{"compound": "Ti₂In₃ (1 0 0)", "space_group": "P4/m", "system": "film 10.1 angstroms in thickness", "method": "PBEsol", "density of electronic states g(E) within roughly 0.2 eV on either side of the Fermi level [states/eV per atom]": 0.886}
{"compound": "BaCuSn₂ (0 0 1)", "space_group": "Cmcm", "system": "film 9.2 angstroms in thickness", "method": "MS-PBEl", "density of electronic states g(E) within roughly 0.2 eV on either side of the Fermi level [states/eV per atom]": 0.534}
{"compound": "TiMo₂Ga₂ (1 0 0)", "space_group": "P4/mbm", "system": "film 10.0 angstroms in thickness", "method": "r2SCAN", "density of electronic states g(E) within roughly 0.2 eV on either side of the Fermi level [states/eV per atom]": 0.722}
{"compound": "Co₂Se₃ (dicobalt triselenide)", "system": "(0001) surface slab, about 10 Å thick, with chromium in place of the outermost cobalt", "method": "HSE06", "remark": "doubtful: the cells may differ in a second way, such as a distortion that only some of them made, so their differences needn't come from the stated change", "density of electronic states g(E) within roughly 0.2 eV on either side of the Fermi level [states/eV per atom]": 0.187}